First-principles data

gaseous TaMe2, name: dimethyltantalum by G0W0@ωB97X-D3(BJ)//ωB97X-D3(BJ) (remark: not checked against measurements) → binding energy of occupied level 7 (counted from the highest, with levels of like energy grouped) 14.3 eV, binding energy of occupied level 8 (counted from the highest, with levels of like energy grouped) 21.8 eV